Calculated properties

- zinc-blende GaN (F-43m, #216): TASK theoretical Eg^dir 2.876 eV; vs lab value: band gap = 3.23 eV (zincblende, direct, modulated photoreflectance)
- vacancy-ordered double perovskite SnRb2Br6: r2SCAN meta-GGA theoretical Eg^dir 1.680 eV